First-principles data

When a Ga atom (bonded to 5 O; 3.60 Å from the defect) at an O vacancy holding one H (charge -1; as H on metal; the missing O was bonded to 2 In and 2 Zn; nearest metals Zn at 1.6 Å, Zn at 2.2 Å, In at 2.3 Å, In at 2.6 Å and Zn at 3.1 Å) in amorphous InGaZnO4 is calculated with r2SCAN meta-GGA (remark: not checked against measurements; a learned potential made the glass; it may ionize in a larger cell; metals trap two of the electrons, and in HSE06 such forms are almost never as stable as charge +1; includes a lasting rearrangement of the glass; without the cell's charged background, about 0.2 eV higher per unit of positive charge; with the core hole its sign may differ), the initial-state gallium 1s core-electron binding energy minus its mean value in the film without defects is -0.21 eV and the initial-state Ga 1s core-level binding energy shift relative to the same atom in the defect-free structure is -0.12 eV.